When a surface O atom (bonded to H and Hf, and to Hf of the adsorbate; donating an H bond to O; 2.7 Å below the adsorbate-free surface's top heavy atom) beside the adsorbed product of the step O-H* + O-HfCl3* → (O)2HfCl2* + HCl (earlier: HfCl4 binds at O-H and loses Cl as HCl) on amorphous HfO2 surface at a coverage of 6.7 OH per nm² (surface coverage 0.84 nm⁻²) is calculated with HSE06 ΔSCF on r2SCAN+rVV10 geometries (remark: its lab check passed, but had no case like this; one small patch, and a learned potential made the glass; the product may have lower forms), the E_B(O 1s) (adsorbate-free surface E_vac = 0, calibrated to one experimental line) is 535.56 eV and the O 1s binding energy shift relative to the substrate peak is 1.21 eV. We ran DD-PBE0 on HSE06 geometries on a N–vacancy defect pair (N_O–Vac_Mg) in MgO (Q = -1, S = 1, pseudo-C2v symmetry) and found that its sum of Mg atomic spin populations is 0.07 electrons, its sum of N atomic spin populations is 1.68 electrons and its sum of O atomic spin populations is 0.26 electrons. We ran DFT-HSE06 on wurtzite GaN co-doped with Zn (12.5% of cation sites) and Ge (12.5% of cation sites) (0 GPa, Ga36Zn6Ge6N48 quasirandom supercell, single configuration, one polar domain) (remark: the same calculation in r2SCAN+rVV10 missed its lab check) and found that its piezoelectric coefficient d33 is 2.5 pm/V, its piezoelectric coefficient d31 is -1.3 pm/V, its piezoelectric coefficient d15 is -3.0 pm/V and its d33,f piezo coefficient of a clamped thin film (c-axis direction) is 1.83 pm/V. When Ga_Pd substitutional defect in amorphous Pd80Si20 (averaged over sites) is calculated with RPBE on r2SCAN geometries (remark: not checked against measurements; a learned potential made the glass; only 1 site gave a value; sites were chosen for an easy hop of the host's atom), the binding energy to a neighboring Pd vacancy (positive = attractive) is 0.04 eV.